silanol-terminated alpha-quartz SiO$_2$ (0001) surface, 9.7 OH nm⁻², all geminal, etch step (*O)SiF3 + HCl(g) → *OH + SiClF3(g) (HCl breaking the last Si-O back bond; once the site has reacted with 1 HF), 1.44 nm² surface cell
functional: ωB97M-V//r2SCAN+rVV10 with a CCSD(T) cluster correction
remark: r2SCAN+rVV10 missed its lab check on barriers
activation energy from the adsorbed state: 1.70 eV
transition-state energy relative to the separated reactants: 1.50 eV
reverse activation barrier relative to the adsorbed products: 1.54 eV
largest cumulative energy rise from any state to a later one on the reaction and desorption pathway: 1.70 eV

hydroxylated monoclinic ZrO2(-111), with 4.5 bridging OH per nm², reaction O-H* + HfCl4 → O-HfCl3* + HCl (first ligand exchange), 1.33 nm² cell
functional: r2SCAN+rVV10
remark: this method missed its lab check on barriers; a more strongly bound state lies off this path
activation energy from the adsorbed state: 0.91 eV

silicon (100)-(2×1) with a single fluorine on each dimer atom, etch step (*Si)2(*SiF)SiF + HF(g) → (*Si)(*SiF)SiF2 + *SiH (HF breaking the Si-Si back bond), 1.18 nm² surface cell
functional: rev-vdW-DF2//r2SCAN+rVV10
remark: r2SCAN+rVV10 missed its lab check on barriers
activation energy from the adsorbed state: 1.48 eV
transition-state energy relative to the separated reactants: 1.15 eV
barrier height for the reverse reaction: 1.82 eV

amorphous Si3N4 with 4.3 NH2 and 4.3 NH per nm², carrying the product of RuO4 → RuO4* (with new covalent bonds), reaction RuO2(μ-O)2* + H2 → RuHO(OH)(μ-O)2*, 1.16 nm² supercell
functional: optB88-vdW//r2SCAN+rVV10
remark: not checked against measurements; a spin crossing wasn't calculated; its edge-sharing tetrahedra may be unusually reactive; its electronic state is in doubt; one patch of a glass that a learned potential made; the precursor's own reaction is doubtful; the slab has a lower form
activation barrier from the adsorbed state: 1.10 eV
transition-state energy relative to the separated reactants: 0.99 eV